Simulation summary

When CoNi2Si6 (space group P-3m1) (+2.4% uniaxial strain along [0001]) is calculated with DFT (PBEsol), the lattice constant a is 3.762 Å, the lattice constant c is 9.461 Å, the density is 4.938 g/cm³, the mean distance to the nearest neighbour is 2.303 Å, the shortest distance from Co to its first shell of neighbours is 2.294 Å and the longest distance from Co to its first shell of neighbours is 2.301 Å.
When Fe2SSe (space group I212121) (on the lattice of Mn2SSe) is calculated with DFT (PBE), the largest spin moment on one atom is 3.097 μB.
When orthorhombic ordered In0.6Al0.4P (space group Imm2) is calculated with GFN1-xTB (tight binding), the shear modulus (Hill average) is 29.58 GPa, the Young's modulus (Hill average) is 77.70 GPa, the Poisson's ratio (Hill average) is 0.313, the Vickers hardness (empirical estimate) is 4.467 GPa, the longitudinal speed of sound in a polycrystal is 5.359 km/s and the transverse speed of sound in a polycrystal is 2.794 km/s.
We ran PBEsol+U on rhombohedral NiSnO3 (space group R-3) and found that its calculated smallest direct gap is 1.876 eV.
When orthorhombic Rh5Ni3 (space group Cmm2) is calculated with PET-OMat-S (machine-learned potential), the formation energy is 0.0 eV per atom.
When K2NiF4-type Ca2SiO4 ((110)-plane biaxial strain: +1%) is calculated with HSE06@PBE, the calculated band gap is 6.4 eV.
When tetragonal MnCoPtNi9 (space group P4mm) is calculated with MACE-MPA-0 (machine-learned potential), the lowest optical phonon at the zone centre (negative if imaginary) is 90.26 cm⁻¹.
We ran HSE06@PBE on kyawthuite (BiSbO4) (+2% biaxial (001) strain at constant perpendicular cell length) (remark: doubtful: the k-points may have missed a band edge, or a crossing of bands) and found that its calculated smallest direct gap is 4.050 eV.
We ran DFT (PBEsol) on LiAsCr4O8 (space group I-4m2) and found that its lattice constant a is 5.968 Å, its lattice constant c is 8.170 Å, its density is 4.770 g/cm³, its mean distance to the nearest neighbour is 1.977 Å, its shortest distance from Li to its first shell of neighbours is 1.982 Å and its longest distance from Li to its first shell of neighbours is 1.982 Å.
We ran PET-OMat-S (machine-learned potential) on Ti2TaWAl8 (space group Imm2) and found that its shear modulus (Hill average) is 68.86 GPa and its Young's modulus (Hill average) is 173.9 GPa.
When NiSnN2 (space group P3m1) is calculated with r2SCAN meta-GGA, the density of states within about 0.2 eV of the Fermi level is 0.552 states/eV per atom and the mean Fermi velocity is 3.250 10⁵ m/s.
We ran GLLB-SC on rhombohedral ordered Na0.5Li0.5NbO3 (space group R3) (-3.6% biaxial (0001) strain at constant perpendicular cell length) (remark: doubtful) and found that its mean electron effective mass is 1.92 electron masses.